Simulation summary

Formula  Case  Functional  Remark  Initial-state contribution to the O 1s binding energy shift from the average over O atoms in the defect-free film [eV]  Initial-state O 1s core-level binding energy shift relative to the same atom in the defect-free structure [eV]
InGaZnO$_4$ (amorphous, low density, 5.24 g/cm³)  O atom (bonded to 1 In, 1 Ga and 1 Zn; 2.60 Å from the defect) at an O vacancy with one H 2.4 Å away (charge -1; as H on metal; the missing O was bonded to 1 Ga and 2 Zn; the metals nearest to the vacant site are Zn at 1.5 Å, Ga at 1.6 Å, Zn at 1.6 Å, Zn at 3.5 Å and Ga at 3.6 Å)  r2SCAN meta-GGA  not checked against measurements; a learned potential made the glass; metals trap two of the electrons, and in HSE06 such forms are almost never as stable as charge +1; without the cell's charged background, about 0.2 eV higher per unit of positive charge; with the core hole its sign may differ  -0.23  -0.14